First-principles data

Q: What does PBEsol+DMFT give for NiAuPd3Ga (P-6m2)?
A: The maximum dynamically screened moment of a d shell in the paramagnetic state is 0.314 μ_B, the maximum equal-time d-shell moment is 1.021 μ_B and the mass enhancement m*/m is 1.543.